First-principles data

Within r2SCAN+rVV10, Ba2GeSe4 (No. 40) is found to have a ρ of 4.91 g/cm³, a decomposition energy (negative if stable) of 37 meV atom⁻¹ and a cohesive energy Ec of 4.33 eV/atom.